HSE06@PBE run on Zn2SeTe in P3m1, (11-20) surface, 4.2 Å film finished: calculated band gap = 3.6 eV; vs measured: bulk ZnSe0.5Te0.5 (alloy, F-43m): band gap 2.3 eV